DFT results

1. Fe$_{2}$Ni$_{2}$PdPt$_{3}$ (Pmm2), under uniaxial strain of -0.8% in the [001] direction: PBE net magnetic moment 1.15 μB per atom